Cl4 F1 O2 U2 [Cmmm, orthorhombic]
functional: r2SCAN+U
enthalpy of formation: -2.75 eV/atom

Ag1 Bi1 Cl6 Pb1 [P3̄1c, trigonal]
functional: r2SCAN+rVV10
enthalpy of formation: -1.15 eV/atom

γ0-Li₂MgSiO₄
functional: r²SCAN
enthalpy of formation: -2.81 eV/atom

Bi1 Ca6 Sb3 [Cmc2₁, orthorhombic]
functional: r2SCAN+rVV10
enthalpy of formation: -1.08 eV/atom